Calculated properties

Task: estimate the PBEsol on r2SCAN+rVV10 geometries result for a periodic anatase TiO2/SnO2 (001) heterostructure (5 cation planes alternating with 1, at zero stress, I-4m2 space group, undistorted anatase axes ordered a ≤ b) (remark: not checked against measurements).
Answer: average BEC of Ti along a 6.51 e, site-averaged b-axis Born effective charge of titanium 6.51 e, ⟨Z*cc⟩ of Ti 5.39 e, average BEC of Sn along a 3.98 e, site-averaged b-axis Born effective charge of tin 3.98 e and ⟨Z*cc⟩ of Sn 5.40 e

Q: What does PBEsol on r2SCAN+rVV10 geometries give for a Ruddlesden-Popper Sr4Ti3O10 supercell (2 f.u.) in which Pb replaces 4 of the Sr atoms (lowest-energy configuration found, zero stress, SG P1, ideal RP-cell axes a ≤ b) (remark: not checked against measurements; its symmetry isn't settled)?
A: The average BEC of Ti along a is 6.70 e, the site-averaged b-axis Born effective charge of titanium is 5.91 e, the ⟨Z*cc⟩ of Ti is 6.75 e, the average BEC of O along a is -3.28 e, the site-averaged b-axis Born effective charge of oxygen is -2.88 e and the ⟨Z*cc⟩ of O is -3.24 e.